DFT results

compound  space group  method  result
VHfO4  C2/m  r2SCAN+U with independent particles and r2SCAN+U's gap, at long wavelengths  IPA birefringence Δn(0) in the static limit 0.207; zero-frequency IPA refractive index n(0) 2.22
Pa3B2C4  Immm  r2SCAN, intrinsic part, bands filled at 300 K  r²SCAN intrinsic SHC for a spin current polarized along its flow direction 35 ħ/e S/cm; spin Hall conductivity σSH from the r2SCAN meta-GGA -10 ħ/e S/cm